First-principles data

## a-Si$_3$N$_4$ slab terminated by NH$_2$ (4.3 nm⁻²) and NH (4.3 nm⁻²), reaction N-H* + SiMe(NMe2)3 → N-SiMe(NMe2)2* + HNMe2 (SiMe(NMe2)3 = tris(dimethylamino)(methyl)silane), A = 1.16 nm², P = 10 Pa
transition-state theory on ωB97M-V//r2SCAN+rVV10 results
remark: not checked against measurements; its edge-sharing tetrahedra may be unusually reactive; one patch of a glass that a learned potential made; the slab has a lower form
Arrhenius-form activation energy for release of the gaseous product from the surface at 250 °C: 0.40 eV
log10 of the first-order rate constant for desorption of the gaseous product in s⁻¹ at 250 °C: 12.3